bare Mo(110) versus amorphous SiO2 with 4.1 Si-CH3 per nm², initial uptake of MoOCl4 with no inhibitor, precursor supplied at 10 Pa
functional: transition-state theory on optB88-vdW//r²SCAN+rVV10 (no better than guessing on published processes)
remark: r2SCAN+rVV10 missed its lab check on sticking probabilities; first steps on ideal surfaces, not a film's selectivity; one patch of a glass that a learned potential made; the limits are for a further step that takes 1 s or no time; the slab may have a lower form; this approach missed its lab check on selectivity; uptake on Mo(110) may be too high
lower limit of log10 of the uptake rate on Mo(110) over that on methylated SiO2 (250 °C): 11.1
lower limit of log10 of the uptake rate on Mo(110) over that on methylated SiO2 (400 °C): 9.5
lower limit of log10 of the uptake rate on Mo(110) over that on methylated SiO2 (550 °C): 8.4
upper limit of log10 of the uptake rate on Mo(110) over that on methylated SiO2 (250 °C): 16.3
upper limit of log10 of the uptake rate on Mo(110) over that on methylated SiO2 (400 °C): 13.6
upper limit of log10 of the uptake rate on Mo(110) over that on methylated SiO2 (550 °C): 13.4